formula & space group & method & result \\
\hline
Pd$_{2}$RhCa$_{3}$ & Cmmm & r2SCAN meta-GGA & Rh 4d orbital occupancy per atom 9.0; band center ε_4d − E$_{F}$ of occupied Rh states -1.54 eV; Pd 4d orbital occupancy per atom 9.7; band center ε_4d − E$_{F}$ of occupied Pd states -2.70 eV \\
AuEuSrSb & F$\bar{4}$3m & r2SCAN+rVV10 & mean Bader basin volume V$_{Bader}$ of Sr 19.3 Å³; mean Bader basin volume V$_{Bader}$ of Eu 21.6 Å³; mean Bader basin volume V$_{Bader}$ of Au 34.0 Å³; mean Bader basin volume V$_{Bader}$ of Sb 41.0 Å³ \\
Ir$_{2}$Fe & I4/mmm & r2SCAN meta-GGA & imaginary dielectric function ε$_{2}$ (interband only) at 0.5 eV 159; imaginary dielectric function ε$_{2}$ (interband only) at 0.75 eV 108; imaginary dielectric function ε$_{2}$ (interband only) at 1 eV 81; imaginary dielectric function ε$_{2}$ (interband only) at 1.25 eV 64; imaginary dielectric function ε$_{2}$ (interband only) at 1.5 eV 53; imaginary dielectric function ε$_{2}$ (interband only) at 2 eV 40 \\
In$_{3}$RuSc & Pm$\bar{3}$m & r2SCAN meta-GGA & reflectivity at 450 nm 46 %; reflectivity at 550 nm 49 %; reflectivity at 633 nm 50 %; reflectivity at 650 nm 52 % \\
CrCaBaF$_{7}$ & P2$_{1}$/c & r2SCAN+U shifted to the HSE06 gap & refractive index n (λ → ∞) 1.52; high-frequency dielectric constant 2.32; refractive index n (λ = 589 nm) 1.53; optical anisotropy Δn in the long-wavelength limit 0.020; birefringence Δn at 589 nm 0.021; ν$_{d}$ 83 \\
Bi$_{2}$Mg$_{2}$Ba & P$\bar{3}$m1 & r2SCAN+rVV10 shifted to the HSE06 gap & refractive index n (λ → ∞) 3.30; high-frequency dielectric constant 10.9; refractive index n (λ = 589 nm) 4.37; optical anisotropy Δn in the long-wavelength limit 0.037; birefringence Δn at 589 nm 0.429; absorption threshold for vertical transitions at α = 1 μm⁻¹ 1.25 eV \\
Sn$_{3}$AlPt$_{4}$Ca$_{2}$ & P$\bar{4}$m2 & r2SCAN meta-GGA & Pt 5d orbital occupancy per atom 9.1; band center ε_5d − E$_{F}$ of occupied Pt states -3.60 eV; Al 3p orbital occupancy per atom 2.3; band center ε_3p − E$_{F}$ of occupied Al states -3.45 eV; Sn 5s orbital occupancy per atom 1.5; band center ε_5s − E$_{F}$ of occupied Sn states -8.03 eV \\
PtCaGe$_{2}$ & Cmcm & r2SCAN meta-GGA & Pt 5d orbital occupancy per atom 9.0; band center ε_5d − E$_{F}$ of occupied Pt states -4.10 eV; Ge 4s orbital occupancy per atom 1.5; band center ε_4s − E$_{F}$ of occupied Ge states -9.00 eV; Ge 4p orbital occupancy per atom 3.1; band center ε_4p − E$_{F}$ of occupied Ge states -3.52 eV \\
HfCuGeAs & P4/nmm & r2SCAN meta-GGA & CIELAB lightness L* 74; CIELAB a* -2; CIELAB b* (+ yellow, − blue) -1; C* value in CIELAB color space 2 \\
CaBe2Ge2-type Ni$_{2}$PrAs$_{2}$ & - & r2SCAN meta-GGA & nearest-neighbour Ni–As distance 2.37 Å; nearest-neighbour Pr–Ni distance 3.14 Å \\
Rh$_{4}$NiCr$_{3}$ & I4/mmm & r2SCAN meta-GGA & nearest-neighbour Cr–Rh distance 2.61 Å; nearest-neighbour Ni–Rh distance 2.61 Å \\
GdPd2Ge2 & #139 & r2SCAN meta-GGA & DOS at E$_{F}$ 0.47 per eV per atom \\
AlFe$_{4}$Ti$_{3}$ & P4/mmm & r2SCAN meta-GGA & imaginary dielectric function ε$_{2}$ (interband only) at 3 eV 29; imaginary dielectric function ε$_{2}$ (interband only) at 5 eV 12 \\
La2In3Al2 & C2/m & r2SCAN meta-GGA & orbital-resolved DOS at E$_{F}$ for La 5d (eV⁻¹ per La atom) 0.58; orbital-resolved DOS at E$_{F}$ for La 4f (eV⁻¹ per La atom) 0.078; orbital-resolved DOS at E$_{F}$ for In 5s (eV⁻¹ per In atom) 0.054; orbital-resolved DOS at E$_{F}$ for In 5p (eV⁻¹ per In atom) 0.19; orbital-resolved DOS at E$_{F}$ for Al 3p (eV⁻¹ per Al atom) 0.18 \\
C10H8N6 & P21/c & r2SCAN+rVV10 & conduction-band effective mass 3.40 mₑ \\
KIF & I4/mmm & r2SCAN+rVV10 shifted to the HSE06 gap & refractive index at 589 nm (E ⊥ c) 1.68; real part of the refractive index for E ∥ c at 589 nm 2.41 \\
PdSc$_{3}$C$_{4}$ & Immm & r2SCAN meta-GGA & real relative permittivity (n² − k²) at 633 nm -2.1; imaginary part of the dielectric function at 633 nm 12 \\
Zn$_{3}$Rb$_{2}$Se$_{4}$ & Ibam & HSE06 hybrid DFT & calculated minimum direct band gap 3.20 eV; calculated SOC-corrected band gap 3.06 eV; calculated direct gap E$_{g}$,dir with spin-orbit coupling included 3.06 eV \\
RhAcH$_{6}$ & R$\bar{3}$m & r2SCAN meta-GGA & nearest-neighbour Rh–H distance 1.64 Å; nearest-neighbour Ac–H distance 2.66 Å \\
GaCuBr$_{4}$ & P$\bar{4}$2c & r2SCAN+rVV10 & nearest-neighbour Ga–Br distance 2.35 Å; nearest-neighbour Cu–Br distance 2.43 Å \\
GaLiSiF$_{6}$ & P312 & r2SCAN meta-GGA & magnitude of the Ga quadrupole coupling constant 6.04 MHz; max. NQR freq. (Ga) 3.02 MHz; EFG tensor eigenvalue V$_{zz}$ for Si 0.121 ×10²¹ V/m²; EFG asymmetry parameter η at the Si site 0.00; EFG tensor eigenvalue V$_{zz}$ for F 11.5 ×10²¹ V/m²; EFG asymmetry parameter η at the F site 0.21 \\
MnNa$_{2}$Se$_{4}$Sn & I$\bar{4}$ & HSE06 hybrid DFT & calculated minimum direct band gap 2.21 eV; calculated SOC-corrected band gap 2.19 eV \\
AgBa$_{3}$F$_{7}$ & Cmcm & r2SCAN meta-GGA & conduction-band effective mass 0.64 mₑ \\
WLiNaS$_{4}$ & Cmcm & r2SCAN+rVV10 & E above hull 61 meV per atom; cohesive energy of the solid 4.30 eV atom⁻¹; ρ 3.39 g/cm3; spin-orbit-corrected formation energy per atom -0.945 eV atom⁻¹ \\